Computed values

RPBE//r2SCAN+rVV10 run on α-cristobalite SiO2(101) surface with 4.9 single silanols/nm², etch step (*O)2SiCl2 + HCl(g) + H2O(g) → (*O)SiCl3 + *OH + H2O(g) (HCl breaking the Si-O back bond, with H2O as the proton's relay; once the site has reacted with 1 HCl), simulation cell of 1.63 nm² (remark: not checked against measurements; a better way to the gas may need less) finished: desorption energy of the gaseous product = 0.26 eV
HSE06-D3(BJ)//r2SCAN+rVV10 run on β-Si3N4(0001) slab capped with 6.0 NH2/nm² and 6.0 NH/nm², etch step (*N)SiF3 + PF3(g) → *N(PF2) + SiF4(g) (PF3 breaking the last Si-N back bond; once the site has reacted with 2 HF), simulation cell of 1.50 nm² (remark: not checked against measurements; a better way to the gas may need less) finished: desorption energy of the gaseous product = 0.26 eV
r2SCAN+rVV10 run on Si(100)-(2×1), with one Cl on each dimer atom, etch step (*Ge)SiCl3 + *Si-Cl → *Ge-*Si + SiCl4(g), where the two that stay were already bonded before the step (SiCl4 leaving, with a neighbour's Cl; once the site has reacted with 2 Cl2; Ge in place of two of the site's Si neighbours), 1.18 nm² cell (remark: this method missed its lab check on desorption; a better way to the gas may need less; includes the strain of a crowded layer) finished: desorption energy of the gaseous product = -0.01 eV